Simulation summary

| compound | space group | functional | result |
|---|---|---|---|
| Tl3Pt2 | No. 164 | HSE12s | cell volume per atom 22 Å³ per atom |
| SnAlTa4 | No. 97 | DFT-LDA | formation energy 0.1 eV per atom |